Ti5O8 (P1, no. 1); r2SCAN+U; net magnetic moment μ 0.21 Bohr magnetons per atom
Li4MnSbO6 (C2, no. 5); r2SCAN+U; net magnetic moment μ 0.00 Bohr magnetons per atom
Zr2CrPt9 (P4/mmm); r2SCAN meta-GGA; net magnetic moment μ 0.28 Bohr magnetons per atom
Ba2AcIrO6 (C2/m, no. 12); r2SCAN meta-GGA; net magnetic moment μ 0.00 Bohr magnetons per atom
Ag5MnTe6 (C2/m); r2SCAN+rVV10; net magnetic moment μ 0.31 Bohr magnetons per atom
MnUCl6 (P-31c, no. 163); r2SCAN+U+rVV10; net magnetic moment μ 0.88 Bohr magnetons per atom
K3NpMo2O10 (P-1, no. 2); r2SCAN+U; net magnetic moment μ 0.00 Bohr magnetons per atom
TaFe4Ru (F-43m, no. 216); r2SCAN meta-GGA; net magnetic moment μ 1.83 Bohr magnetons per atom
Sc2FePd9 (P4/mmm, no. 123); r2SCAN meta-GGA; net magnetic moment μ 0.37 Bohr magnetons per atom
Tl2CrZr2Se6 (C2/m, no. 12); r2SCAN+rVV10; net magnetic moment μ 0.00 Bohr magnetons per atom
KNiOs2O8 (C2/m, no. 12); r2SCAN+U; net magnetic moment μ 0.00 Bohr magnetons per atom
CsMnPuCl6 (P312); r2SCAN+U+rVV10; net magnetic moment μ 0.00 Bohr magnetons per atom
CrCoP2 (Pmn21, no. 31); r2SCAN meta-GGA; net magnetic moment μ 0.55 Bohr magnetons per atom
Ti12GaAl3 (Pmmm, no. 47); r2SCAN meta-GGA; net magnetic moment μ 0.00 Bohr magnetons per atom
In3Zr3TiS8 (R-3m, no. 166); r2SCAN meta-GGA; net magnetic moment μ 0.00 Bohr magnetons per atom
Sr7CaMn2Fe6O24 (Amm2, no. 38); r2SCAN+U; net magnetic moment μ 0.75 Bohr magnetons per atom